Simulation summary

monoclinic hafnium dioxide, V_O-Al_Hf pair, O site, CN = 4 (Hf), d_avg = 2.20 Å, M = 1 μB (q = 0), 0 μB (q = -1), metastable at q = 0 / HSE06 + one-dimensional multiphonon theory (remark: such values missed their lab check badly, and real capture can be far faster) / direct multiphonon capture cross-section at 300 K (electron capture at charge 0): 1.6e-16 cm² / direct multiphonon capture cross-section at 150 K (electron capture at charge 0): 1.2e-16 cm² / direct multiphonon capture cross-section at 450 K (electron capture at charge 0): 2.1e-16 cm² / direct multiphonon capture coefficient at 300 K (electron capture at charge 0): 1.5e-09 cm³/s / activation energy of the capture cross-section near 300 K (electron capture at charge 0): 0.02 eV
4H-carborundum, Si_C-Mg_Si pair, on the quasi-cubic site of C and the quasi-cubic site of Si, net spin 0 μB at charge 0 and 1 μB at charge -1 / HSE06 + one-dimensional multiphonon theory (remark: other routes probably dominate; such values missed their lab check badly, and real capture can be far faster) / direct multiphonon capture cross-section at 300 K (electron capture at charge 0): 1.7e-22 cm² / direct multiphonon capture cross-section at 150 K (electron capture at charge 0): 6.5e-23 cm² / direct multiphonon capture cross-section at 450 K (electron capture at charge 0): 6.6e-22 cm² / direct multiphonon capture coefficient at 300 K (electron capture at charge 0): 3.4e-15 cm³/s / activation energy of the capture cross-section near 300 K (electron capture at charge 0): 0.07 eV / direct multiphonon capture cross-section at 300 K (hole capture at charge -1): 3.7e-21 cm²